Computed values

Q: What does r2SCAN on HSE06 geometries give for the vacancy-H pair (V_{P}–Hᵢ) in zinc blende indium phosphide (space group F-43m) (charge +1, spin 1/2, about Cs symmetry, nucleus: In with 4 P at 2.56 to 2.57 Å, 4.26 Å from the atom with the most spin) (remark: this charge is never the stable one)?
A: The net spin on the atom (in its Voronoi cell) is 0.014 electrons.

Task: estimate the DD-PBE0 on HSE06 geometries result for the In-Zr pair (In_{Hf}–Zr_{Hf}) in monoclinic hafnium oxide (charge 0, spin 1/2, about C1 symmetry, nucleus: Hf with 7 O at 2.07 to 2.18 Å, 2.07 Å from the atom with the most spin).
Answer: net spin on the atom (in its Voronoi cell) -0.017 electrons

Q: What does r2SCAN on HSE06 geometries give for Ag in an interstitial position in 4H-silicon carbide (4H polytype, charge 0, spin 1/2, about Cs symmetry, nucleus: Si with 4 C at 1.85 to 1.91 Å and 1 Si at 2.44 Å, 2.44 Å from the atom with the most spin) (remark: this charge is never the stable one)?
A: The net spin on the atom (in its Voronoi cell) is 0.043 electrons.

Q: What does HSE06 give for the vacancy-H pair (V_{Ge}–Hᵢ) in diamond-cubic germanium (space group Fd-3m) (at the measured lattice, charge 0, spin 1/2, about Cs symmetry, nucleus: H with 1 Ge at 1.54 Å, part of the defect, 2.75 Å from the atom with the most spin) (remark: probably depends on the cell's size; sensitive to the k-mesh)?
A: The net spin on the atom (in its Voronoi cell) is 0.035 electrons.

Q: What does r2SCAN on HSE06 geometries give for Cl on O's site next to interstitial O in monoclinic ZrO2 (space group P21/c) (charge -2, spin 1/2, on the O site with 3 Zr at a mean 2.09 Å, about C1 symmetry, nucleus: Zr with 7 O at 2.05 to 2.21 Å, 3.38 Å from the atom with the most spin)?
A: The net spin on the atom (in its Voronoi cell) is 0.025 electrons.

Q: What does HSE06 give for the As-F pair (As_{N}–Fᵢ) in wurtzite gallium nitride (space group P6₃mc) (charge 0, spin 1/2, about Cs symmetry, nucleus: F with 3 Ga at 2.04 to 2.15 Å and 1 As at 2.15 Å, part of the defect, 2.15 Å from the atom with the most spin) (remark: this charge is never the stable one)?
A: The net spin on the atom (in its Voronoi cell) is 0.124 electrons, the net s spin on the atom (in its PAW sphere) is 0.006 electrons and the net p spin on the atom (in its PAW sphere) is 0.108 electrons.

Task: estimate the PBEsol on HSE06 geometries result for the Au-Cr pair (Au_{Si}–Crᵢ) in diamond cubic silicon (space group Fd-3m) (charge -1, spin 2, about Cs symmetry, nucleus: Si with 4 Si at 2.32 to 2.44 Å and 1 Cr at 2.49 Å, 2.49 Å from the atom with the most spin, mean of 2 alike) (remark: not a gapped ground state in this method; sensitive to the k-mesh).
Answer: net spin on the atom (in its Voronoi cell) 0.123 electrons

Q: What does DD-PBE0 on HSE06 geometries give for the F-N pair (F_{O}–N_{O}) in A-lanthanum oxide (charge -1, spin 1/2, on the O site with 6 La at a mean 2.73 Å and the O site with 4 La at a mean 2.39 Å, about Cs symmetry, nucleus: La with 1 N at 2.30 Å and 6 O at 2.38 to 2.83 Å, 6.69 Å from the atom with the most spin) (remark: this charge is never the stable one; the defect's images may have set the spin's place)?
A: The net spin on the atom (in its Voronoi cell) is 0.011 electrons.